{"formula": "CoSnSi", "sg": "P21/m", "xc": "PBEsol", "mean distance from the Sn site to its 10 nearest neighbours [Å]": 2.928}